{"compound": "neutral C atom interacting with a neutral Sc atom in vacuum", "system": "lowest electronic state found, positive if the Sc end is positive", "method": "scalar-relativistic r2SCAN", "net electric dipole at a pair distance of 0.8 Å [D]": -2.69, "net electric dipole at a pair distance of 0.9 Å [D]": -1.76, "net electric dipole at a pair distance of 1 Å [D]": 1.47, "net electric dipole at a pair distance of 1.1 Å [D]": 3.46, "net electric dipole at a pair distance of 1.2 Å [D]": 4.53, "net electric dipole at a pair distance of 1.3 Å [D]": 5.15}
{"compound": "gaseous P(SiMe3)3", "method": "PBE0-D3(BJ)", "electric dipole moment [D]": 1.18, "energy of the highest occupied molecular orbital [eV]": -6.25, "theoretical energy difference between the LUMO and the HOMO [eV]": 5.93, "E_ZPVE [kJ/mol]": 886.6, "S°_298 [J/(mol K)]": 658, "strongest IR band position (harmonic) [cm^-1]": 843}
{"compound": "gaseous La(iPrCp)3", "system": "name: tris(isopropylcyclopentadienyl)lanthanum", "method": "ωB97M-V without VV10//ωB97X-D3(BJ)", "μ [D]": 1.42}
{"compound": "neutral Cl atom interacting with a neutral Hg atom in vacuum", "system": "lowest electronic state found, positive if the Hg end is positive", "method": "scalar-relativistic r2SCAN", "net electric dipole at a pair distance of 2.2 Å [D]": 2.01}
{"compound": "gaseous B(SiH3)2", "system": "name: bis(silyl)boron", "method": "ωB97M-V without VV10//ωB97X-D3(BJ)", "μ [D]": 0.01}
{"compound": "an isolated pair of neutral V and Cr atoms", "system": "lowest electronic state found, positive if the Cr end is positive", "method": "scalar-relativistic r2SCAN", "net electric dipole at a pair distance of 0.5 Å [D]": -0.66, "net electric dipole at a pair distance of 0.6 Å [D]": -0.39, "net electric dipole at a pair distance of 0.7 Å [D]": -0.13, "net electric dipole at a pair distance of 0.8 Å [D]": -0.32, "net electric dipole at a pair distance of 0.9 Å [D]": -0.66, "net electric dipole at a pair distance of 1 Å [D]": -0.80}
{"compound": "gaseous Ag(iPr-fmd)", "system": "iPr-fmd: N,N'-diisopropylformamidinato", "method": "PBE0-D3(BJ)", "electric dipole moment [D]": 1.56, "energy of the highest occupied molecular orbital [eV]": -5.28, "theoretical energy difference between the LUMO and the HOMO [eV]": 3.18, "E_ZPVE [kJ/mol]": 563.6, "S°_298 [J/(mol K)]": 474, "strongest IR band position (harmonic) [cm^-1]": 1626}
{"compound": "gaseous Mo(cod)(CO)3", "system": "name: tricarbonyl(1,5-cyclooctadiene)molybdenum", "method": "ωB97M-V without VV10//ωB97X-D3(BJ)", "μ [D]": 5.90}
{"compound": "neutral W atom interacting with a neutral Hg atom in vacuum", "system": "lowest electronic state found, positive if the Hg end is positive", "method": "scalar-relativistic r2SCAN", "net electric dipole at a pair distance of 0.45 Å [D]": -1.94, "net electric dipole at a pair distance of 0.5 Å [D]": -2.15, "net electric dipole at a pair distance of 0.6 Å [D]": -3.74, "net electric dipole at a pair distance of 0.7 Å [D]": -4.93, "net electric dipole at a pair distance of 0.8 Å [D]": -0.57, "net electric dipole at a pair distance of 0.9 Å [D]": -0.34}
{"compound": "neutral K atom interacting with a neutral Sr atom in vacuum", "system": "lowest electronic state found, positive if the Sr end is positive", "method": "scalar-relativistic r2SCAN", "net electric dipole at a pair distance of 3.25 Å [D]": -1.24, "net electric dipole at a pair distance of 3.5 Å [D]": -1.64, "net electric dipole at a pair distance of 3.75 Å [D]": -1.91, "net electric dipole at a pair distance of 4 Å [D]": -2.09}
{"compound": "gaseous MoOF2", "method": "ωB97X-D3(BJ)", "dipole moment μ [D]": 0.19}
{"compound": "gaseous Ag(NEtMe)", "method": "PBE0-D3(BJ)", "electric dipole moment [D]": 2.58, "energy of the highest occupied molecular orbital [eV]": -5.12, "theoretical energy difference between the LUMO and the HOMO [eV]": 2.81, "E_ZPVE [kJ/mol]": 284.8, "S°_298 [J/(mol K)]": 358, "strongest IR band position (harmonic) [cm^-1]": 2907}
{"compound": "gaseous ZnCl(SH)", "method": "PBE0-D3(BJ)", "electric dipole moment [D]": 1.18, "energy of the highest occupied molecular orbital [eV]": -7.77, "theoretical energy difference between the LUMO and the HOMO [eV]": 6.39, "E_ZPVE [kJ/mol]": 26.4, "S°_298 [J/(mol K)]": 304, "strongest IR band position (harmonic) [cm^-1]": 495}
{"compound": "gaseous NiCl2(NHMe2)", "system": "name: dichloro(dimethylamine)nickel", "method": "ωB97M-V without VV10//ωB97X-D3(BJ)", "μ [D]": 5.41}
{"compound": "gaseous Mo(CH2CHCH2)(SiH3)(CO)2", "method": "ωB97X-V", "dipole moment μ [D]": 3.45}
{"compound": "gaseous W(CH3)Cl5", "method": "ωB97X-D3(BJ)", "dipole moment μ [D]": 1.90}
{"compound": "gaseous PF5", "method": "PBE0-D3(BJ)", "electric dipole moment [D]": 0.00, "energy of the highest occupied molecular orbital [eV]": -12.13, "theoretical energy difference between the LUMO and the HOMO [eV]": 11.68, "E_ZPVE [kJ/mol]": 44.3, "S°_298 [J/(mol K)]": 302, "strongest IR band position (harmonic) [cm^-1]": 1021}
{"compound": "gaseous MgCl(SMe)", "method": "PBE0-D3(BJ)", "electric dipole moment [D]": 1.70, "energy of the highest occupied molecular orbital [eV]": -6.81, "theoretical energy difference between the LUMO and the HOMO [eV]": 5.26, "E_ZPVE [kJ/mol]": 105.4, "S°_298 [J/(mol K)]": 343, "strongest IR band position (harmonic) [cm^-1]": 584}
{"compound": "gaseous In(SiCl2CH3)(CH3)2", "method": "ωB97X-D3(BJ)", "dipole moment μ [D]": 2.80}
{"compound": "gaseous Hdmap", "system": "Hdmap: 1-dimethylamino-2-propanol", "method": "PBE0-D3(BJ)", "dipole moment μ [D]": 2.49, "HOMO level [eV]": -6.66, "theoretical ε_LUMO − ε_HOMO [eV]": 6.43, "zero-point energy, E_ZPE [kJ/mol]": 479.6, "absolute entropy at 298 K and standard pressure [J/(mol K)]": 378}
{"compound": "an isolated pair of neutral Mo and Sb atoms", "system": "lowest electronic state found, positive if the Sb end is positive", "method": "scalar-relativistic r2SCAN", "net electric dipole at a pair distance of 0.8 Å [D]": -0.40, "net electric dipole at a pair distance of 0.9 Å [D]": -0.48, "net electric dipole at a pair distance of 1 Å [D]": -0.40, "net electric dipole at a pair distance of 1.1 Å [D]": -0.11, "net electric dipole at a pair distance of 1.2 Å [D]": -0.05, "net electric dipole at a pair distance of 1.3 Å [D]": -0.28}
{"compound": "gaseous Pd(allyl)(NH2)", "system": "name: (allyl)(amido)palladium", "method": "ωB97M-V without VV10//ωB97X-D3(BJ)", "μ [D]": 2.25}
{"compound": "gaseous TiF4", "method": "PBE0-D3(BJ)", "electric dipole moment [D]": 0.00, "energy of the highest occupied molecular orbital [eV]": -12.50, "theoretical energy difference between the LUMO and the HOMO [eV]": 9.49, "E_ZPVE [kJ/mol]": 25.0, "S°_298 [J/(mol K)]": 307, "strongest IR band position (harmonic) [cm^-1]": 805}
{"compound": "gaseous LaCl2(OiPr)", "method": "PBE0-D3(BJ)", "electric dipole moment [D]": 4.81, "energy of the highest occupied molecular orbital [eV]": -8.08, "theoretical energy difference between the LUMO and the HOMO [eV]": 6.11, "E_ZPVE [kJ/mol]": 260.1, "S°_298 [J/(mol K)]": 459, "strongest IR band position (harmonic) [cm^-1]": 1167}